Simulation summary

## YAl3Se6 in P2/m
r2SCAN+rVV10 results
calculated direct band gap: 2.16 eV

## InSi2Sb in P3
r2SCAN+rVV10 results
formation enthalpy: -0.02 eV atom⁻¹